| Compound | System | Functional | Remark | Result |
|---|---|---|---|---|
| α-cristobalite SiO2(101) with 4.9 single silanols per nm² | O atom (in C9H17HfN2O3; bonded to C and O) of the adsorbed product of the step O-Hf(C5H5)(NMe2)2* + O3 → O-Hf(NMe2)2(C5H5O3)* (earlier: HfCp(NMe2)3 binds at O-H and loses NMe2 as HNMe2), coverage 0.61 per nm² | PBEsol ΔSCF on r2SCAN+rVV10 geometries | its lab check passed, but had no case like this; the product may have lower forms; less sure, as electrons probably drifted into a level that the hole pulls down | binding energy Eb of the oxygen 1s level with respect to the vacuum level of the surface without adsorbates (calibrated to one measured line) 538.92 eV; O 1s chemical shift referenced to the substrate's own O 1s line 0.98 eV |
| amorphous InGaZnO4 of low density (5.53 g/cm³) | Zn atom (bonded to 3 O; 2.33 Å from the defect) at interstitial H (charge -1; as a hydroxyl; nearest metals Zn at 2.3 Å, In at 2.5 Å, In at 2.6 Å, In at 3.0 Å and Ga at 3.5 Å) | DFT-r2SCAN | such values missed their lab check; a learned potential made the glass; metals trap two of the electrons, and in HSE06 such forms are almost never as stable as charge +1; includes a lasting rearrangement of the glass | ⁶⁷Zn C_Q 47.2 MHz; electric field gradient asymmetry parameter 0.80 |